amorphous Ga-Zn-O with Ga:Zn = 1:5, O atom (bonded to 1 Ga and 2 Zn at 1.87 to 1.95 Å), melt-quench model no. 7, without defects
functional: r2SCAN with semicore states
remark: such values missed their lab check; a learned potential made the glass
C_Q (e²qQ/h) of ¹⁷O: 4.62 MHz